{"compound": "amorphous InGaZnO4", "system": "Ga atom (bonded to 4 O at 1.78 to 1.94 Å), defect-free, quenched sample 1", "method": "r2SCAN meta-GGA", "remark": "such values missed their lab check; a learned potential made the glass", "nuclear quadrupole coupling constant C_Q of ⁷¹Ga [MHz]": 24.6, "quadrupolar asymmetry parameter η_Q": 0.71}
{"compound": "interstitial H in amorphous Ga-Zn-O with an Ga/Zn atomic ratio of 5/1", "system": "E_F at CBM, ½H2 as reference state, 174-atom structure no. 3", "method": "HSE06 hybrid DFT", "remark": "a learned potential made the glass; the activation energy is too high, to judge by measurements", "sum of the lowest formation energy and the long-range migration barrier, charge +1 [eV]": 1.14}